{"compound": "GaAs", "space_group": "F-43m", "system": "ordered Si-for-As substitution (1 per 8 As sites), neutral Ga8As7Si supercell, space group F-43m, uniaxial tension along [111], all other stress components relaxed", "method": "r²SCAN", "transverse strain (along [1-10], at 15% tensile strain) [%]": -1.9, "transverse strain (along [1-10], at 16.6% tensile strain) [%]": -2.0, "transverse strain (along [1-10], at 17.5% tensile strain) [%]": -1.9, "transverse strain (along [1-10], at 18.8% tensile strain) [%]": -1.9, "transverse strain (along [1-10], at 20% tensile strain) [%]": -1.9}
{"compound": "Cu", "space_group": "Fm-3m", "system": "in tension along [111], other stresses relaxed", "method": "r²SCAN", "remark": "past the first instability in r2SCAN", "transverse strain (perpendicular to the load and to [1-10], at 12.5% tensile strain) [%]": -2.1, "transverse strain (perpendicular to the load and to [1-10], at 15% tensile strain) [%]": -2.4, "transverse strain (perpendicular to the load and to [1-10], at 17.5% tensile strain) [%]": -2.6, "transverse strain (perpendicular to the load and to [1-10], at 18.1% tensile strain) [%]": -2.7, "transverse strain (perpendicular to the load and to [1-10], at 18.8% tensile strain) [%]": -2.7, "transverse strain (perpendicular to the load and to [1-10], at 20% tensile strain) [%]": -2.8}
{"compound": "WSi2", "space_group": "I4/mmm", "system": "C11b structure, under a constant hydrostatic pressure of 4 GPa, in tension along [001], other stresses relaxed, stress and strain counted from the hydrostatic state", "method": "r²SCAN", "remark": "past the first instability in r2SCAN", "transverse strain (perpendicular to the load and to [100], at 10% tensile strain) [%]": -1.7, "transverse strain (perpendicular to the load and to [100], at 12.5% tensile strain) [%]": -2.1, "transverse strain (perpendicular to the load and to [100], at 15% tensile strain) [%]": -2.5, "transverse strain (perpendicular to the load and to [100], at 17.5% tensile strain) [%]": -2.8, "transverse strain (perpendicular to the load and to [100], at 20% tensile strain) [%]": -3.1, "transverse strain (perpendicular to the load and to [100], at 22.5% tensile strain) [%]": -3.5}
{"compound": "CoSi2", "space_group": "Fm-3m", "system": "fluorite-type structure, in compression along [111], other stresses relaxed", "method": "r²SCAN", "remark": "past the first instability in r2SCAN", "transverse strain (perpendicular to the load and to [1-10], at 19.3% compressive strain) [%]": 6.2, "transverse strain (perpendicular to the load and to [1-10], at 19.7% compressive strain) [%]": 6.5, "transverse strain (perpendicular to the load and to [1-10], at 20% compressive strain) [%]": 6.8, "transverse strain (perpendicular to the load and to [1-10], at 20.5% compressive strain) [%]": 7.1, "transverse strain (perpendicular to the load and to [1-10], at 21% compressive strain) [%]": 7.5, "transverse strain (perpendicular to the load and to [1-10], at 22% compressive strain) [%]": 9.3}
{"compound": "PtAl2", "space_group": "Fm-3m", "system": "fluorite structure, uniaxial tension along [110], all other stress components relaxed", "method": "r²SCAN", "remark": "past the peak, where the crystal may have given way; past the first instability in r2SCAN", "transverse strain (perpendicular to the load and to [001], at 22.5% tensile strain) [%]": -27.4}
{"compound": "Fe", "space_group": "Im-3m", "system": "under uniaxial tension along [100], all other stress components relaxed", "method": "PBEsol", "transverse strain (along [010], at 15% tensile strain) [%]": -4.9, "transverse strain (along [010], at 16.2% tensile strain) [%]": -5.3, "transverse strain (along [010], at 17.5% tensile strain) [%]": -5.7, "transverse strain (along [010], at 18.6% tensile strain) [%]": -6.0, "transverse strain (along [010], at 20% tensile strain) [%]": -6.5, "transverse strain (along [010], at 22.5% tensile strain) [%]": -7.3}
{"compound": "MoSi2", "space_group": "I4/mmm", "system": "C11b structure, uniaxial compression along [001], all other stress components relaxed", "method": "r²SCAN", "remark": "past the first instability in r2SCAN", "transverse strain (perpendicular to the load and to [100], at 18% compressive strain) [%]": 5.9, "transverse strain (perpendicular to the load and to [100], at 20% compressive strain) [%]": 6.9, "transverse strain (perpendicular to the load and to [100], at 22% compressive strain) [%]": 7.7, "transverse strain (perpendicular to the load and to [100], at 24% compressive strain) [%]": 8.5, "transverse strain (perpendicular to the load and to [100], at 26% compressive strain) [%]": 9.3, "transverse strain (perpendicular to the load and to [100], at 28% compressive strain) [%]": 10.2}
{"compound": "SrTiO3", "space_group": "Pm-3m", "system": "cubic perovskite structure, in tension along [110], other stresses relaxed", "method": "r²SCAN", "remark": "in r2SCAN the structure is unstable, or nearly so, even before it's strained; run without spin, though a magnetic state lies lower at the highest stress", "transverse strain (along [001], at 45% tensile strain) [%]": -4.4, "transverse strain (along [001], at 47.5% tensile strain) [%]": -4.4, "transverse strain (along [001], at 50% tensile strain) [%]": -4.2}